r²SCAN+rVV10 predicts that a LaS(100)/IrO$_2$(110) stack has an interface separation energy of 3.35 J m⁻², a shortest interfacial contact distance of 2.27 Å and a Φ(LaS) − Φ(IrO$_2$) of -3.93 eV.

r²SCAN+rVV10 gives a HfGeO$_4$(001)/InSb(100) stack an interface separation energy of 0.35 J m⁻², a shortest interfacial contact distance of 2.48 Å and an interface dipole (ID) of -0.21 eV.

r²SCAN+rVV10 predicts that a rhombohedral BaTiO$_3$(11$\bar{2}$0)/Sb$_2$Se$_3$(100) stack has an interface separation energy of 0.55 J m⁻², a shortest interfacial contact distance of 2.99 Å and an interface dipole (ID) of -0.06 eV.

r²SCAN+rVV10 gives a Pd$_2$Si(0001)/K$_2$Te(111) stack (remark: this method failed a lab check: work of separation) an interface separation energy of 0.63 J m⁻².

r²SCAN+rVV10 gives a Ba$_3$SnO(110)/LaRu$_2$(110) stack an interface separation energy of 1.49 J m⁻², a shortest interfacial contact distance of 2.86 Å and a Φ(Ba$_3$SnO) − Φ(LaRu$_2$) of -1.53 eV.

r²SCAN+rVV10 predicts that a LiPb(11$\bar{2}$0)/Fe$_3$C(010) stack has an interface separation energy of 2.09 J m⁻², a shortest interfacial contact distance of 2.70 Å and a Φ(LiPb) − Φ(Fe$_3$C) of -0.61 eV.

r²SCAN+rVV10 gives a ZrGe(010)/FeRh(110) stack an interface separation energy of 3.26 J m⁻², a shortest interfacial contact distance of 2.51 Å and a Φ(ZrGe) − Φ(FeRh) of -1.31 eV.

r²SCAN+rVV10 predicts that a monoclinic Al$_2$O$_3$(100)/LiBr(110) stack has an interface separation energy of 0.35 J m⁻², a shortest interfacial contact distance of 2.88 Å and an interface dipole (ID) of 0.30 eV.

r²SCAN+rVV10 predicts that P-1 CaGe2O5(10-1) on Pnma GeS(001) has an interface separation energy of 0.74 J m⁻², a shortest interfacial contact distance of 1.82 Å and an interface dipole (ID) of 1.58 eV.

r²SCAN+rVV10 predicts that a tetragonal BaTiO$_3$(210)/AgGaTe$_2$(110) stack has an interface separation energy of 0.80 J m⁻² and a shortest interfacial contact distance of 1.85 Å.

r²SCAN+rVV10 predicts that a Ta$_2$B(001)/orthorhombic CsPbBr$_3$(010) stack (remark: this method failed a lab check: work of separation) has an interface separation energy of 1.57 J m⁻².

r²SCAN+rVV10 gives Pm-3m TbZn(111) on R-3m Ba3V2O8(0001) (remark: this method failed a lab check: work of separation) an interface separation energy of 1.21 J m⁻².